DFT results

Compound; Symmetry; Theory; Reflectance (450 nm) [%]; Reflectance (550 nm) [%]; Reflectance (633 nm) [%]; Reflectance (650 nm) [%]
As1 La2 Ni2 P1; P6̄m2, No. 187; r2SCAN; 40; 43; 45; 43